r²SCAN gives an O atom (of a hydroxyl; neighbours Ga at 1.85 Å (which has 4 O), Zn at 2.00 Å (4 O); H at 0.974 Å; 0.97 Å from the defect) at interstitial H (charge +1; as a hydroxyl; nearest metals Ga at 2.4 Å, Zn at 2.5 Å, Ga at 3.2 Å, Ga at 3.3 Å and In at 3.4 Å) in a-InGaZnO<sub>4</sub> model prepared by cooling at 270 K/ps (remark: not checked against measurements; a learned potential made the glass; without the cell's charged background, about 0.2 eV higher per unit of positive charge; with the core hole its sign may differ) an initial-state O 1s binding-energy shift (relative to its element's mean in the defect-free film) of 1.13 eV and an initial-state O 1s binding-energy shift (relative to the same atom without the defect) of 1.57 eV.

HSE predicts that Mg on Zr's site next to Y on Zr's site in monoclinic ZrO2 (space group P21/c) (charge 0, spin 1/2, about C1 symmetry, nucleus: Zr with 7 O at 2.06 to 2.32 Å, 2.32 Å from the atom with the most spin) (remark: the isotropic part lacks core polarization) has an axial ⁹¹Zr hyperfine coupling b (A∥ = a + 2b) of -0.55 MHz.

HSE06 ΔSCF on r2SCAN+rVV10 geometries gives a C atom (in C11H19O2; bonded to 4 C; one of 2 alike) of reacted 2,2,6,6-tetramethyl-3,5-heptanedione (enol) (split into C11H19O2 (on Hf) and H (on O)) on hydroxylated monoclinic HfO<sub>2</sub>(-111) surface (2.3 terminal OH/nm², 2.3 bridging OH/nm²) (surface coverage 0.57 nm⁻²) (remark: its lab check passed, but had no case like this; other products may be lower) a core-level C 1s binding energy (from the vacuum level of the adsorbate-free surface, calibrated to one measured line) of 290.65 eV.

GGA-PBEsol predicts that the band of the O-H stretch of weakly hydrogen-bonded OH bonded to Si (the higher in wavenumber of 2 such; 2 modes per cell) at the reacting site before the step O-H* + SiMe3(NEt2) → O-SiMe2(NEt2)* + CH4 on alpha-cristobalite SiO<sub>2</sub> (101) surface carrying 4.9 × 10¹⁴ single silanols/cm² (A<sub>cell</sub> = 1.6 nm²) has a mean length of the stretching bonds of 0.979 Å.